Crystal	Symmetry	Case	Functional	Remark	Result
4H-SiC	-	S_C–Ga_Si, 4H polytype, charge 0, spin 1/2, on the hexagonal site of C and the hexagonal site of Si, about C1 symmetry, nucleus: C with 4 Si at 1.88 to 1.89 Å, 3.56 Å from the atom with the most spin	r2SCAN on HSE06 geometries	may not be the lowest state of this charge; the cell is far too small for this state; sensitive to the k-mesh	Voronoi spin population of the atom 0.007 electrons
monoclinic HfO₂	-	Tc at the Hf position, charge 0, spin 3/2, about C1 symmetry, nucleus: Hf with 7 O at 2.05 to 2.27 Å, 3.35 Å from the atom with the most spin	HSE06	-	Voronoi spin population of the atom 0.006 electrons; l = 0 projected spin population in the atom's PAW sphere 0.001 electrons; p-orbital spin population in the atom's PAW sphere 0.001 electrons; integrated d spin density inside the atomic PAW sphere 0.004 electrons
sapphire (Al2O3)	-	Si_Al–Si_Al, charge -1, spin 1/2, about C3 symmetry, nucleus: Si with 3 O at 1.79 Å and 1 Si at 2.15 Å, part of the defect and with the most spin	HSE06	this charge is never the stable one	Voronoi spin population of the atom 0.507 electrons; l = 0 projected spin population in the atom's PAW sphere 0.141 electrons; p-orbital spin population in the atom's PAW sphere 0.156 electrons; integrated d spin density inside the atomic PAW sphere 0.019 electrons
diamond cubic Si	Fd-3m, no. 227	vanadium interstitial complexed with a substitutional Au dopant, charge +1, spin 1/2, about C2v symmetry, nucleus: Si with 3 Si at 2.33 to 2.36 Å and 1 Au at 2.40 Å, 4.65 Å from the atom with the most spin, mean of 2 alike	HSE06	the ground state is unsure; may be spin-contaminated	Voronoi spin population of the atom -0.191 electrons; l = 0 projected spin population in the atom's PAW sphere -0.011 electrons; p-orbital spin population in the atom's PAW sphere -0.070 electrons; integrated d spin density inside the atomic PAW sphere -0.004 electrons
HfZrO4	Pc, no. 7	La_Zr–La_Hf, polar orthorhombic phase, Hf and Zr in alternate (001) planes, charge -1, spin 1/2, about C1 symmetry, nucleus: La with 8 O at 2.22 to 3.00 Å, part of the defect, 6.36 Å from the atom with the most spin	DD-PBE0 on HSE06 geometries	this charge is never the stable one; the defect's images may have set the spin's place	Voronoi spin population of the atom 0.000 electrons